Simulation summary

periodically repeated stack of (001)-oriented TiO2 and GeO2 layers on a common anatase lattice, 1 and 1 cation planes in turn, stress-free, space group I-4m2, the ideal anatase cell's axes a ≤ b
functional: r2SCAN+rVV10
remark: this method missed its lab check
soft-mode frequency along a: 319 cm-1
soft-mode frequency along b: 319 cm-1
soft-mode frequency along c: 467 cm-1
soft-mode share of the ionic permittivity along a: 0.27
soft-mode share of the ionic permittivity along b: 0.27
soft-mode share of the ionic permittivity along c: 0.95

perovskite cell of 8 SrTiO3 units with 5 of its strontium atoms replaced by calcium, one quasi-random cell, stress-free, space group Pm, pseudocubic axes a ≤ b ≤ c
functional: LDA
remark: the same calculation in r2SCAN+rVV10 missed its lab check; the perovskite cell's tilts and polarity may come from its cation order; the cell is polar, so this may be a frozen ferroelectric's response; omits the quantum motion that keeps real SrTiO3 non-polar
soft-mode frequency along a: 101 cm-1
soft-mode frequency along b: 87 cm-1
soft-mode frequency along c: 117 cm-1
soft-mode share of the ionic permittivity along a: 0.56
soft-mode share of the ionic permittivity along b: 0.14
soft-mode share of the ionic permittivity along c: 0.15

rocksalt-structured MgO/BeO superlattice with (110) interfaces, 5 and 1 cation planes in turn, stress-free, space group Pm, pseudocubic axes a ≤ b
functional: r2SCAN+rVV10
remark: this method missed its lab check
soft-mode frequency along a: 393 cm-1
soft-mode frequency along b: 393 cm-1
soft-mode frequency along c: 376 cm-1
soft-mode share of the ionic permittivity along a: 0.15
soft-mode share of the ionic permittivity along b: 0.15
soft-mode share of the ionic permittivity along c: 0.46

perovskite CaHfO3, (001) film at -1% biaxial strain, space group P21/m, pseudocubic axes a ≤ b
functional: r2SCAN+rVV10
remark: this method missed its lab check; r2SCAN+rVV10 missed a lab check of how strain shifts anatase's soft mode
soft-mode frequency along a: 198 cm-1
soft-mode frequency along b: 93 cm-1
soft-mode frequency along c: 198 cm-1
soft-mode share of the ionic permittivity along a: 0.19
soft-mode share of the ionic permittivity along b: 0.15
soft-mode share of the ionic permittivity along c: 0.24

anatase TiO2 supercell of 8 formula units with 2 Ti replaced by In and 2 Li added interstitially, lowest arrangement found, stress-free, space group P1, the ideal anatase cell's axes a ≤ b
functional: PBEsol
remark: the same calculation in r2SCAN+rVV10 missed its lab check
soft-mode frequency along a: 70 cm-1
soft-mode frequency along b: 233 cm-1
soft-mode frequency along c: 372 cm-1
soft-mode share of the ionic permittivity along a: 0.10
soft-mode share of the ionic permittivity along b: 0.12
soft-mode share of the ionic permittivity along c: 0.13

anatase cell of 8 TiO2 units with 2 In and 2 Sb occupying Ti positions, lowest arrangement found, stress-free, space group P2221, the ideal anatase cell's axes a ≤ b
functional: LDA
remark: the same calculation in r2SCAN+rVV10 missed its lab check
soft-mode frequency along a: 240 cm-1
soft-mode frequency along b: 240 cm-1
soft-mode frequency along c: 285 cm-1
soft-mode share of the ionic permittivity along a: 0.18
soft-mode share of the ionic permittivity along b: 0.18
soft-mode share of the ionic permittivity along c: 0.13

perovskite compound CaZrO3, (001) film at 0% biaxial strain, space group Pnma, pseudocubic axes a ≤ b
functional: LDA
remark: the same calculation in r2SCAN+rVV10 missed its lab check; r2SCAN+rVV10 missed a lab check of how strain shifts anatase's soft mode
soft-mode frequency along a: 179 cm-1
soft-mode frequency along b: 88 cm-1
soft-mode frequency along c: 179 cm-1
soft-mode share of the ionic permittivity along a: 0.15
soft-mode share of the ionic permittivity along b: 0.66
soft-mode share of the ionic permittivity along c: 0.17

perovskite compound SrSnO3, (001) film at -3% biaxial strain, space group I4/mcm, pseudocubic axes a ≤ b
functional: PBEsol
remark: the same calculation in r2SCAN+rVV10 missed its lab check; its symmetry isn't settled; r2SCAN+rVV10 missed a lab check of how strain shifts anatase's soft mode
soft-mode frequency along a: 135 cm-1
soft-mode frequency along b: 135 cm-1
soft-mode frequency along c: 248 cm-1
soft-mode share of the ionic permittivity along a: 0.45
soft-mode share of the ionic permittivity along b: 0.45
soft-mode share of the ionic permittivity along c: 0.86

perovskite NaNbO3, stress-free, space group R3c, pseudocubic axes a ≤ b ≤ c
functional: LDA
remark: the same calculation in r2SCAN+rVV10 missed its lab check; functionals give different space groups; the cell is polar, so this may be a frozen ferroelectric's response
soft-mode frequency along a: 95 cm-1
soft-mode frequency along b: 95 cm-1
soft-mode frequency along c: 95 cm-1
soft-mode share of the ionic permittivity along a: 0.30
soft-mode share of the ionic permittivity along b: 0.23
soft-mode share of the ionic permittivity along c: 0.23

anatase TiO2 with 2 Zn for Ti and 2 O vacancies in 8 formula units, lowest arrangement found, stress-free, space group P21, the ideal anatase cell's axes a ≤ b
functional: r2SCAN+rVV10
remark: this method missed its lab check; the anatase cell is probably only metastable; the anatase cell is partly reconstructed
soft-mode frequency along a: 437 cm-1
soft-mode frequency along b: 123 cm-1
soft-mode frequency along c: 239 cm-1
soft-mode share of the ionic permittivity along a: 0.17
soft-mode share of the ionic permittivity along b: 0.27
soft-mode share of the ionic permittivity along c: 0.10

anatase cell of 8 TiO2 units with 2 Sc and 1 W occupying Ti positions, lowest arrangement found, stress-free, space group Cm, the ideal anatase cell's axes a ≤ b
functional: LDA
remark: the same calculation in r2SCAN+rVV10 missed its lab check; functionals disagree on whether it's polar; the cell is polar, so this may be a frozen ferroelectric's response
soft-mode frequency along a: 48 cm-1
soft-mode frequency along b: 55 cm-1
soft-mode frequency along c: 315 cm-1
soft-mode share of the ionic permittivity along a: 0.32
soft-mode share of the ionic permittivity along b: 0.21
soft-mode share of the ionic permittivity along c: 0.11

rock-salt MgO supercell with 1 of its 16 Mg atoms replaced by Be, (111) film clamped to the lattice of NbN, space group Cm, pseudocubic axes a ≤ b ≤ c
functional: r2SCAN+rVV10
remark: this method missed its lab check; r2SCAN+rVV10 missed a lab check of how strain shifts anatase's soft mode
soft-mode frequency along a: 365 cm-1
soft-mode frequency along b: 322 cm-1
soft-mode frequency along c: 322 cm-1
soft-mode share of the ionic permittivity along a: 0.30
soft-mode share of the ionic permittivity along b: 0.09
soft-mode share of the ionic permittivity along c: 0.09

(Sc, F) co-doped rutile TiO2 with 2 Sc replacing Ti and 2 F replacing O in 8 formula units, lowest arrangement found, stress-free, space group P1, the ideal rutile cell's axes a ≤ b
functional: PBEsol
remark: the same calculation in r2SCAN+rVV10 missed its lab check; the cell is polar, so this may be a frozen ferroelectric's response; undoped rutile TiO2 comes out much too soft
soft-mode frequency along a: 85 cm-1
soft-mode frequency along b: 95 cm-1
soft-mode frequency along c: 203 cm-1
soft-mode share of the ionic permittivity along a: 0.21
soft-mode share of the ionic permittivity along b: 0.35
soft-mode share of the ionic permittivity along c: 0.11

anatase TiO2 with 1 Dy for Ti and 1 F for O in 8 formula units, lowest arrangement found, stress-free, space group Cm, the ideal anatase cell's axes a ≤ b
functional: r2SCAN+rVV10
remark: this method missed its lab check; the anatase cell is probably only metastable; the cell is polar, so this may be a frozen ferroelectric's response
soft-mode frequency along a: 134 cm-1
soft-mode frequency along b: 43 cm-1
soft-mode frequency along c: 343 cm-1
soft-mode share of the ionic permittivity along a: 0.11
soft-mode share of the ionic permittivity along b: 0.13
soft-mode share of the ionic permittivity along c: 0.11

TiO2 in the rutile structure with Al on 2 of the Ti sites and 1 O site left vacant in 8 formula units, lowest arrangement found, (101) film at 0% biaxial strain, space group Cm, the ideal rutile cell's axes
functional: LDA
remark: the same calculation in r2SCAN+rVV10 missed its lab check; r2SCAN+rVV10 missed a lab check of how strain shifts anatase's soft mode; undoped rutile TiO2 comes out much too soft
soft-mode frequency along a: 272 cm-1
soft-mode frequency along b: 272 cm-1
soft-mode frequency along c: 126 cm-1
soft-mode share of the ionic permittivity along a: 0.11
soft-mode share of the ionic permittivity along b: 0.11
soft-mode share of the ionic permittivity along c: 0.13

RP Sr5Ti4O13, (001) film at -3% biaxial strain, space group Ccce, the ideal Ruddlesden-Popper cell's axes a ≤ b
functional: PBEsol
remark: the same calculation in r2SCAN+rVV10 missed its lab check; r2SCAN+rVV10 missed a lab check of how strain shifts anatase's soft mode
soft-mode frequency along a: 139 cm-1
soft-mode frequency along b: 139 cm-1
soft-mode frequency along c: 101 cm-1
soft-mode share of the ionic permittivity along a: 0.11
soft-mode share of the ionic permittivity along b: 0.11
soft-mode share of the ionic permittivity along c: 0.41

TiO2 in the rutile structure with Ga on 2 of the Ti sites and 1 O site left vacant in 8 formula units, lowest arrangement found, (110) film at -2% biaxial strain, space group Cm, the ideal rutile cell's axes a ≤ b
functional: r2SCAN+rVV10
remark: this method missed its lab check; for one orientation of the dopants; r2SCAN+rVV10 missed a lab check of how strain shifts anatase's soft mode; undoped rutile TiO2 comes out much too soft
soft-mode frequency along a: 63 cm-1
soft-mode frequency along b: 63 cm-1
soft-mode frequency along c: 301 cm-1
soft-mode share of the ionic permittivity along a: 0.60
soft-mode share of the ionic permittivity along b: 0.60
soft-mode share of the ionic permittivity along c: 0.12

periodic (001) heterostructure of rutile-structured TiO2 and ZrO2, 1 and 3 cation planes in turn, stress-free, space group Cmmm, the ideal rutile cell's axes a ≤ b
functional: LDA
remark: the same calculation in r2SCAN+rVV10 missed its lab check; undoped rutile TiO2 comes out much too soft
soft-mode frequency along a: 156 cm-1
soft-mode frequency along b: 156 cm-1
soft-mode frequency along c: 102 cm-1
soft-mode share of the ionic permittivity along a: 0.42
soft-mode share of the ionic permittivity along b: 0.42
soft-mode share of the ionic permittivity along c: 0.36

perovskite compound LaLuO3, (001) film at +1% biaxial strain, space group P21/m, pseudocubic axes a ≤ b
functional: LDA
remark: the same calculation in r2SCAN+rVV10 missed its lab check; r2SCAN+rVV10 missed a lab check of how strain shifts anatase's soft mode
soft-mode frequency along a: 130 cm-1
soft-mode frequency along b: 88 cm-1
soft-mode frequency along c: 130 cm-1
soft-mode share of the ionic permittivity along a: 0.20
soft-mode share of the ionic permittivity along b: 0.38
soft-mode share of the ionic permittivity along c: 0.23

anatase TiO2 with 1 Sr for Ti and 2 interstitial H in 8 formula units, lowest arrangement found, stress-free, space group P2, the ideal anatase cell's axes a ≤ b
functional: LDA
remark: the same calculation in r2SCAN+rVV10 missed its lab check
soft-mode frequency along a: 270 cm-1
soft-mode frequency along b: 270 cm-1
soft-mode frequency along c: 261 cm-1
soft-mode share of the ionic permittivity along a: 0.18
soft-mode share of the ionic permittivity along b: 0.18
soft-mode share of the ionic permittivity along c: 0.15

TiO2 crystallized in the anatase phase, (112) film at +1% biaxial strain, space group C2/c, the ideal anatase cell's axes a ≤ b
functional: PBEsol
remark: the same calculation in r2SCAN+rVV10 missed its lab check; r2SCAN+rVV10 missed a lab check of how strain shifts anatase's soft mode
soft-mode frequency along a: 219 cm-1
soft-mode frequency along b: 219 cm-1
soft-mode frequency along c: 321 cm-1
soft-mode share of the ionic permittivity along a: 0.44
soft-mode share of the ionic permittivity along b: 0.44
soft-mode share of the ionic permittivity along c: 0.99

anatase TiO2 supercell of 8 formula units with 1 Ti replaced by Ba and 1 O vacancy, lowest arrangement found, stress-free, space group P1, the ideal anatase cell's axes a ≤ b
functional: PBEsol
remark: the same calculation in r2SCAN+rVV10 missed its lab check; the anatase cell is probably only metastable; the anatase cell is partly reconstructed; functionals give different space groups; the cell is polar, so this may be a frozen ferroelectric's response
soft-mode frequency along a: 45 cm-1
soft-mode frequency along b: 75 cm-1
soft-mode frequency along c: 331 cm-1
soft-mode share of the ionic permittivity along a: 0.85
soft-mode share of the ionic permittivity along b: 0.12
soft-mode share of the ionic permittivity along c: 0.21

anatase-phase TiO2 in which silicon replaces 1 of the titanium atoms in 8 formula units, (101) film at 0% biaxial strain, space group P-42m, the ideal anatase cell's axes
functional: PBEsol
remark: the same calculation in r2SCAN+rVV10 missed its lab check; r2SCAN+rVV10 missed a lab check of how strain shifts anatase's soft mode
soft-mode frequency along a: 162 cm-1
soft-mode frequency along b: 163 cm-1
soft-mode frequency along c: 231 cm-1
soft-mode share of the ionic permittivity along a: 0.10
soft-mode share of the ionic permittivity along b: 0.10
soft-mode share of the ionic permittivity along c: 0.12

perovskite SrTiO3, (001) film clamped to the lattice of LaNiO3, space group I4cm, pseudocubic axes a ≤ b
functional: r2SCAN+rVV10
remark: this method missed its lab check; the cell is polar, so this may be a frozen ferroelectric's response; r2SCAN+rVV10 missed a lab check of how strain shifts anatase's soft mode; omits the quantum motion that keeps real SrTiO3 non-polar
soft-mode frequency along a: 155 cm-1
soft-mode frequency along b: 155 cm-1
soft-mode frequency along c: 144 cm-1
soft-mode share of the ionic permittivity along a: 0.17
soft-mode share of the ionic permittivity along b: 0.17
soft-mode share of the ionic permittivity along c: 0.30